Calculated properties

| crystal | symmetry | case | functional | remark | dislocation binding energy of the defect with charge +1, positive if attractive [eV] | dislocation binding energy of the defect with charge +2, positive if attractive [eV] | dislocation binding energy of the defect with charge 0, positive if attractive [eV] |
|---|---|---|---|---|---|---|---|
| SiC | F-43m | interstitial nitrogen at the 90° Shockley partial with an silicon core, Burgers vector 1/6⟨112⟩, line along ⟨110⟩, glide plane (111), core structure: glide set, with the double-period reconstruction, one defect per 12.3 Å of line | r²SCAN | this method missed its lab check in Si; the core shifts or is rebuilt, so it depends on the defects' spacing | 4.12 | 4.07 | 3.35 |